1. V2Cu3Sb4 (P63/mmc): r2SCAN shear modulus G 53.8 GPa, modulus of elasticity 136 GPa, Poisson's ratio 0.27, density ρ 7.73 g/cc, bulk modulus 97.5 GPa, elastic anisotropy index Aᵁ 0.13
2. La2NiMnO6 (P21/c): r2SCAN+U shear modulus G 81.7 GPa, modulus of elasticity 211 GPa, Poisson's ratio 0.29, density ρ 6.93 g/cc, bulk modulus 166 GPa, elastic anisotropy index Aᵁ 0.12